First-principles data

Q: What does r2SCAN+SOC give for Ba2TaPt4Si3 (space group P-4m2, tetragonal)?
A: The enthalpy of formation is -0.7 eV/atom.